HISS predicts that interstitial C near the interface between nitrided SiO2 and the polar faces of 4H-SiC (5.5 Å into the amorphous SiO2 from interface 1, the Si face, (0001), of 4H-SiC against nitrided SiO2, bonded to 1 O + 1 Si at charge +2, bonded to 1 O + 2 Si at charge -1) (remark: one site in one model; shallow levels aren't counted; includes a wider rearrangement of the stack; the defect moves or rebonds away from this site) has a q(EF = E_VBM), 4H-SiC of 2 e and a stable charge state at the CBM of 4H-SiC of -1 e.